Simulation summary

Task: estimate the PBEsol result for the (11-20) surface of Cs3Rb3Bi2 (P3m1) (6.4 Å film) (remark: doubtful: the gap is so narrow that the bands may be crossed or inverted).
Answer: theoretical smallest direct gap 0.122 eV

Task: estimate the LDA result for a (010) surface slab of La$_2$OS$_2$ (about 8 Å thick (on the ordered crystal's own axes), with Se for the outermost S).
Answer: theoretical smallest direct gap 1.536 eV

Q: What does r2SCAN give for a monoclinic TlHfS$_2$F(010) slab (P2$_1$/m, monoclinic) (5.5 Å film)?
A: The theoretical smallest direct gap is 1.474 eV.

Task: estimate the HSE12+SOC result for the (100) surface of ThNCl (P4/nmm) (12.1 Å film).
Answer: theoretical smallest direct gap 4.476 eV

Q: What does HSE06 give for a rhombohedral InAl$_3$As$_3$Sb(11-20) slab (R3m, rhombohedral) (4.2 Å film)?
A: The theoretical smallest direct gap is 2.516 eV.

Q: What does HSE06+D3 give for a nanosheet of triclinic Te$_2$O$_3$F$_2$ (P-1, triclinic) (1 layer)?
A: The theoretical smallest direct gap is 4.977 eV.

Q: What does HSE06 give for a (100) slab of tetragonal potassium orthovanadate (K$_3$VO$_4$) (I-42m, tetragonal) (11.1 Å film)?
A: The theoretical smallest direct gap is 4.314 eV.

Q: What does GW (G₀W₀@r²SCAN) give for tetragonal sodium cadmium titanium oxide (Na$_2$CdTiO$_4$) (I-4, tetragonal)?
A: The theoretical smallest direct gap is 5.030 eV.

Task: estimate the HSE06 result for the (100) surface of YAuO (P4/nmm) (3.8 Å film).
Answer: theoretical smallest direct gap 2.807 eV

Task: estimate the LDA result for alpha-Ga2O3 (R-3c).
Answer: theoretical smallest direct gap 3.050 eV
Experimentally, it has a smallest direct gap of 5.3 eV (α (corundum)).

Task: estimate the HSE06+D3(BJ) result for a nanosheet of orthorhombic Bi$_2$Sb$_2$S$_3$Se$_3$ (Pmc2$_1$, orthorhombic) (2 layers).
Answer: theoretical smallest direct gap 1.707 eV

Q: What does GLLB-SC give for bromargyrite (silver bromide)?
A: The theoretical smallest direct gap is 3.311 eV.
Experimentally, AgBr (phase not stated) has a smallest direct gap of 4.44 eV (4.2 K, exciton peak plus binding energy, optical absorption).

Q: What does HSE06 give for In3AlAs4 (P3m1)?
A: The theoretical smallest direct gap is 0.815 eV.

Q: What does HSE06 give for RbLi2YCl6 (R-3)?
A: The theoretical smallest direct gap is 6.856 eV and the hole mass (harmonic mean over directions) is 1.601 m_e.

Task: estimate the r2SCAN result for the (010) surface of RbHgF2Br (P21/m) (7.3 Å film).
Answer: theoretical smallest direct gap 3.101 eV

Q: What does HSE06@PBE give for 2H-MoSSe?
A: The theoretical smallest direct gap is 2.001 eV.

Task: estimate the HSE06+D3 result for a sheet of AlGeTe3 (P-31m) (1 layer).
Answer: theoretical smallest direct gap 2.034 eV and hole mass (harmonic mean over directions) 0.230 m_e

Task: estimate the HSE06 result for a monoclinic Ba$_2$Ag$_2$S$_2$Se(001) slab (C2/m, monoclinic) (11.9 Å film).
Answer: theoretical smallest direct gap 2.195 eV

Q: What does r2SCAN give for an orthorhombic CaBiO$_2$I(110) slab (Cmcm, orthorhombic) (5.2 Å film)?
A: The theoretical smallest direct gap is 3.744 eV.

Q: What does HISS give for a (100)-oriented Cs2PdI2Cl4 surface (#139) (16.1 Å thick)?
A: The theoretical smallest direct gap is 2.434 eV.

Task: estimate the HSE06+D3 result for rhombohedral Sr$_2$TeBr$_2$ (R-3m, rhombohedral).
Answer: theoretical smallest direct gap 4.011 eV

Task: estimate the HISS result for a (010) slab of orthorhombic barium silver telluride (BaAg$_2$Te$_2$) (Pnma, orthorhombic) (9.2 Å film).
Answer: theoretical smallest direct gap 2.134 eV

Task: estimate the HSE06 result for a trigonal RbGaPH(11-20) slab (P3m1, trigonal) (3.9 Å film).
Answer: theoretical smallest direct gap 2.825 eV

Q: What does TASK give for a (001) slab of monoclinic aluminum niobate (AlNbO$_4$) (P2/c, monoclinic) (4.9 Å film)?
A: The theoretical smallest direct gap is 3.728 eV.

Q: What does MGGAC give for a (100) slab of tetragonal cesium sodium mercury telluride (CsNaHgTe$_2$) (I-4m2, tetragonal) (9.5 Å film)?
A: The theoretical smallest direct gap is 1.418 eV.

Q: What does HSEsol give for a nanosheet of monoclinic HfSn$_4$S$_9$Se (Cm, monoclinic) (1 layer)?
A: The theoretical smallest direct gap is 1.788 eV and the hole mass (harmonic mean over directions) is 0.305 m_e.

Task: estimate the HSE06 result for a (11-20) slab of rhombohedral indium tin bromide (InSnBr$_3$) (R3c, rhombohedral) (15.9 Å film).
Answer: theoretical smallest direct gap 2.586 eV

Task: estimate the HSE12 result for a monoclinic Ba$_4$SbBr$_5$(110) slab (C2/m, monoclinic) (9.5 Å film).
Answer: theoretical smallest direct gap 2.523 eV

Task: estimate the LDA result for a (11-20) slab of trigonal calcium magnesium oxide (Ca$_2$MgO$_3$) (P-3m1, trigonal) (6.5 Å film).
Answer: theoretical smallest direct gap 2.655 eV

Task: estimate the r2SCAN result for the (010) surface of InGaAl2P2Sb2 (Cm) (6.2 Å film).
Answer: theoretical smallest direct gap 1.005 eV

Task: estimate the HSE06 result for a (001) slab of orthorhombic cesium ytterbium iodide (CsYbI$_3$) (Pnma, orthorhombic) (8.3 Å film) (remark: 4f levels left out).
Answer: theoretical smallest direct gap 4.777 eV

Task: estimate the MVS result for an α-osmium tetraphosphide(010) slab (P2$_1$/c, monoclinic) (18.7 Å film).
Answer: theoretical smallest direct gap 0.896 eV
Experiment gives bulk OsP4 (h, triclinic, P-1) a band gap of 0.6 eV (powder, 450 to 500 K, thermal gap, twice the resistivity activation energy, resistivity vs temperature).